ZrRuFeAl (F-43m) by PBEsol -> energy of formation -0.49 eV per atom
Sr3TiSnO7 (I4mm) by r2SCAN+rVV10 -> energy of formation -3.05 eV per atom
LaInSeTe (R3m) by HSE06 -> energy of formation -1.38 eV per atom
NbPt2Al (Fm-3m) by r2SCAN -> energy of formation -0.68 eV per atom
Lu4P3Bi (Pm-3m) by MACE-MPA-0 (machine-learned potential) -> energy of formation -1.24 eV per atom
PuPt3 (P4/mmm) by r2SCAN (remark: not the ground state) -> energy of formation -0.93 eV per atom [observed: PuPt3 (Pm-3m): formation enthalpy = -219 kJ/mol (298 K, Knudsen effusion mass spectrometry)]
ordered RbCuS0.5Te0.5 (Amm2) by PET-MAD-S 1.6 (machine-learned potential) -> energy of formation -0.80 eV per atom
Pt2Si3 (P63/mmc) by PBEsol -> energy of formation -0.56 eV per atom
In6N4PAs (P3m1) by PBEsol -> energy of formation 0.08 eV per atom
SrZrBiSbO8 (Cm) by r2SCAN -> energy of formation -2.12 eV per atom
FeCo3Pd (P21/m) by PBEsol -> energy of formation 0.05 eV per atom
Sr8TiRuO12 (R-3) by PBEsol -> energy of formation -2.72 eV per atom